Simulation summary

Cs2CdF4 in I4/mmm, with the lattice vectors of Cs2MnF4
functional: OFR2
calculated bandgap: 4.03 eV

InGaSSe in P63mc
functional: HSE06+D3(BJ)
calculated bandgap: 1.55 eV

HfPtO4 in I41md
functional: r2SCAN+rVV10
calculated bandgap: 1.49 eV

Hf4TiS5Se5 in P3m1
functional: r2SCANh
remark: doubtful: the run may have ended in a false, metastable or unconverged electronic or spin state
calculated bandgap: 0.55 eV

TiNb2Al in P42/mmc
functional: DFT-r2SCAN
calculated bandgap: 0.00 eV

PdTe2Br6 in P-1
functional: HSE06+D3(BJ)
calculated bandgap: 1.67 eV

LiVSe2 in P-3m1, under an applied pressure of 4 GPa
functional: LDA+SOC
calculated bandgap: 0.00 eV

B31 NiSi
functional: r2SCAN+rVV10
calculated bandgap: 0.00 eV
measured: band gap = 0 eV (metallic, no gap)

Ga7As5Sb2 in R3m
functional: DFT-PBEsol
calculated bandgap: 0.00 eV

ScInPbCl6 in P312, under uniaxial strain of +0.5% in the [0001] direction
functional: DFT-HSE06
calculated bandgap: 4.35 eV

Ni7AuAl4 in Pm
functional: DFT-HSE06
calculated bandgap: 0.00 eV

Ag2AuSb4 in C2/m, -1% biaxial strain in the (001) plane
functional: DFT-r2SCAN
calculated bandgap: 0.00 eV

Cs3AlF6 in Fm-3m
functional: SCAN+rVV10
calculated bandgap: 7.44 eV

NbW2Ge2Si4 in Fmm2, under uniaxial strain of -1.5% in the [010] direction
functional: HSE12+SOC
calculated bandgap: 0.00 eV

SiGe5O12 in Cm
functional: GW (G0W0 from HSE06)
calculated bandgap: 7.19 eV

Hf5C4O in R-3m
functional: optB86b-vdW
calculated bandgap: 0.00 eV

Ti2PtSiGe in Pmc21
functional: r2SCAN+SOC
calculated bandgap: 0.00 eV

C3H20Cl2N2O5Pt in P-1, under an applied pressure of 1 GPa
functional: GW (G0W0 from r2SCAN)
calculated bandgap: 4.69 eV

Ru3NiAl4 in Cmmm, uniaxial ε_[001] = +1.6%, ε⊥ = 0
functional: BLYP
calculated bandgap: 0.00 eV

Ba3Be3As2PH3 in R3, (10-10)-plane biaxial strain: +0.8%
functional: DFT-PBEsol
calculated bandgap: 1.33 eV

TlSbTe2 in R-3m, under an applied pressure of 3 GPa
functional: SCAN0
remark: doubtful: the run may have ended in a false, metastable or unconverged electronic or spin state
calculated bandgap: 0.25 eV

VSn4Te10 in P-3m1, under uniaxial strain of -2% in the [11-20] direction
functional: HISS
calculated bandgap: 0.00 eV

ZrMo3S8 in Imm2, (010)-plane biaxial strain: -1%
functional: DFT (LDA)
calculated bandgap: 0.00 eV

Al7P4As3 in R3m
functional: evGW0@PBEsol
calculated bandgap: 1.87 eV

BaMn2Al2 in I4/mmm, with the lattice vectors of BaMn2Sn2
functional: DFT-PBEsol
calculated bandgap: 0.00 eV

C2N4O4Te3 in C2/c, +3% uniaxial strain along [100]
functional: HSEsol
calculated bandgap: 1.25 eV

MgAg2SnSe4 in I-42m, +1.5% equibiaxial strain in (110), other strain components zero
functional: DFT-HSE06
calculated bandgap: 1.03 eV

double perovskite Ba2YSbO6, [110], [001] shear strain component = +4.5%
functional: DFT-r2SCAN
calculated bandgap: 4.64 eV

CoNiAlSi2 in Cm
functional: HSE12s
calculated bandgap: 0.00 eV

PbTi3O7 in P21/m, -3% uniaxial strain along [100], other dimensions held
functional: N12
calculated bandgap: 1.90 eV

Sn4SSe2Te in P4mm, on the lattice of Pb4SSe2Te
functional: DFT-PBEsol
remark: doubtful: a control may not isolate what it is meant to, or may not be quite as described
calculated bandgap: 0.00 eV

C4H5N3O5 in P-1, (001)-plane biaxial strain: -0.75%
functional: HSE06+D3
calculated bandgap: 3.74 eV